Crystal; Space group; Case; Theory; Remark; Result
bixbyite In2O3; Ia-3; vacancy of In, on the In site with 6 O neighbours at a mean 2.18 Å, net spin 1 μB at charge -2 and 0 μB at charge -3, in a metastable form at charge -2; DD-r2SCAN; "one charge is never the lowest (negative U); the host also self-traps holes; such values missed their lab check"; vertical transition energy for radiative hole capture, initial charge state -3 1.21 eV
monoclinic ZrO2; P21/c; Te on O's site, on the O site with 3 Zr neighbours at a mean 2.09 Å, net spin 1 μB at charge +3 and 0 μB at charge +2, in a metastable form at charge +3; DFT (r2SCAN); "it has rearranged away from the named sites; one charge is never the lowest (negative U); such energies were too low in their lab check"; "vertical transition energy for radiative electron capture, initial charge state +3 1.99 eV; E_opt (vertical), electron photoionization to the conduction band from charge +2 3.66 eV"
monoclinic HfO2; -; Se substituting for O, 3-coordinate O site, mean O–Hf bond length 2.08 Å, spin-only moments 0 μB (charge +4) and 1 μB (charge +3), charge +4 in a higher-lying local minimum; HISS; "it has rearranged away from the named sites; one charge is never the lowest (negative U); such values missed their lab check"; "vertical transition energy for radiative electron capture, initial charge state +4 2.15 eV; E_opt (vertical), electron photoionization to the conduction band from charge +3 6.33 eV"
InP; -; Au substituting for In, N↑ − N↓ equivalent to 2 μB at q = 0 and 1 μB at q = -1; HISS; "the spin is unsure; such values missed their lab check"; "vertical transition energy for radiative electron capture, initial charge state 0 0.99 eV; E_opt (vertical), electron photoionization to the conduction band from charge -1 1.32 eV; vertical transition energy for radiative hole capture, initial charge state -1 0.41 eV; optical ionization energy (vertical) for hole detrapping from charge 0 0.74 eV"
4H-SiC; -; Hg substituting for Si, h configuration on the Si sublattice, M(q = -1) = 1 μ_B, M(q = -2) = 0 μ_B; DFT (r2SCAN); such energies were too low in their lab check; "vertical transition energy for radiative electron capture, initial charge state -1 1.06 eV; E_opt (vertical), electron photoionization to the conduction band from charge -2 1.56 eV; vertical transition energy for radiative hole capture, initial charge state -2 1.05 eV; optical ionization energy (vertical) for hole detrapping from charge -1 1.55 eV"
corundum (Al2O3); -; Fe substituting for Al, overall spin moment 2 μB when the defect charge is +1, 3 μB when it is 0, metastable arrangement when it is 0; hybrid DFT (HSE06); "a lower electronic state was found; such energies were too low in their lab check"; "vertical transition energy for radiative electron capture, initial charge state +1 4.65 eV; E_opt (vertical), electron photoionization to the conduction band from charge 0 7.30 eV; vertical transition energy for radiative hole capture, initial charge state 0 0.81 eV; optical ionization energy (vertical) for hole detrapping from charge +1 3.46 eV"
Si2N2O; Cmc21; Zn substituting for Si, N↑ − N↓ equivalent to 1 μB at q = -1 and 0 μB at q = -2; DD-r2SCAN; such values missed their lab check; "vertical transition energy for radiative electron capture, initial charge state -1 4.07 eV; E_opt (vertical), electron photoionization to the conduction band from charge -2 6.24 eV; vertical transition energy for radiative hole capture, initial charge state -2 1.80 eV; optical ionization energy (vertical) for hole detrapping from charge -1 3.97 eV"
alpha-quartz SiO2; P3221; Be substituting for Si, N↑ − N↓ equivalent to 0 μB at q = 0 and 1 μB at q = -1; hybrid DFT (HSE06); "the spin is unsure; a lower electronic state was found; such energies were too low in their lab check"; "vertical transition energy for radiative electron capture, initial charge state 0 0.74 eV; E_opt (vertical), electron photoionization to the conduction band from charge -1 7.66 eV; vertical transition energy for radiative hole capture, initial charge state -1 0.16 eV; optical ionization energy (vertical) for hole detrapping from charge 0 7.08 eV"
GaN; -; Rh substituting for Ga, N↑ − N↓ equivalent to 0 μB at q = +2 and 1 μB at q = +1; DD-r2SCAN; such values missed their lab check; "vertical transition energy for radiative electron capture, initial charge state +2 2.01 eV; E_opt (vertical), electron photoionization to the conduction band from charge +1 3.25 eV; vertical transition energy for radiative hole capture, initial charge state +1 0.44 eV; optical ionization energy (vertical) for hole detrapping from charge +2 1.68 eV"
Si; -; As at an interstitial site, N↑ − N↓ equivalent to 1 μB at q = 0 and 0 μB at q = -1; hybrid DFT (HSE06); such energies were too low in their lab check; "vertical transition energy for radiative electron capture, initial charge state 0 0.23 eV; E_opt (vertical), electron photoionization to the conduction band from charge -1 0.49 eV; vertical transition energy for radiative hole capture, initial charge state -1 0.65 eV; optical ionization energy (vertical) for hole detrapping from charge 0 0.91 eV"
monoclinic Ga2O3; -; Ni substituting for Ga, Ga site surrounded by 6 O atoms averaging 2.00 Å away, m_tot(q = 0) = 1 μB, m_tot(q = -1) = 2 μB; DFT (r2SCAN); such energies were too low in their lab check; "vertical transition energy for radiative electron capture, initial charge state 0 0.62 eV; E_opt (vertical), electron photoionization to the conduction band from charge -1 2.53 eV"
AlN; -; Ge substituting for N, N↑ − N↓ equivalent to 2 μB at q = +3 and 3 μB at q = +2; DD-r2SCAN; "one charge is never the lowest (negative U); such values missed their lab check"; "vertical transition energy for radiative electron capture, initial charge state +3 2.55 eV; E_opt (vertical), electron photoionization to the conduction band from charge +2 6.38 eV; vertical transition energy for radiative hole capture, initial charge state +2 0.26 eV; optical ionization energy (vertical) for hole detrapping from charge +3 4.10 eV"
β-Si3N4; -; Ir at an interstitial site, N↑ − N↓ equivalent to 2 μB at q = +1 and 1 μB at q = 0; DFT (r2SCAN); such energies were too low in their lab check; "vertical transition energy for radiative electron capture, initial charge state +1 1.41 eV; E_opt (vertical), electron photoionization to the conduction band from charge 0 4.07 eV; vertical transition energy for radiative hole capture, initial charge state 0 0.92 eV; optical ionization energy (vertical) for hole detrapping from charge +1 3.58 eV"